Computed values

Formula & Case & Functional & Remark & Result \\
\hline
α-cristobalite SiO2(101) with 4.9 single Si-OH groups per nm² & reaction O-H* + SiH2(NEt2)2 → O-SiH2(NEt2)* + HNEt2 (first ligand exchange), 1.63 nm² cell & r2SCAN+rVV10 & not checked against measurements & adsorption energy before reaction (negative if bound) -1.07 eV; reaction energy (from the separated reactants to the separated products) -1.01 eV; reaction energy (from the separated reactants to the separated products, at the best site found) -1.15 eV; reaction energy (from the separated reactants to the adsorbed products, before desorption) -1.41 eV; desorption energy of the gaseous product 0.41 eV \\
slab of Si(111) whose top-layer atoms are each capped with one H & etch step (*Si)3Si• + SF4(g) → (*Si)3SiF + SF3(g) (the dangling bond taking F from SF4), 1.15 nm² cell & HSE06-D3(BJ)//r2SCAN+rVV10 & not checked against measurements & adsorption energy before reaction (negative if bound) -0.42 eV \\